[r²SCAN] AgMg₂GaS₄ (I-42m), temperature: 900, phases: crystal: volume of the crystal at 900 K from ab initio molecular dynamics = 22.64 Å^3/atom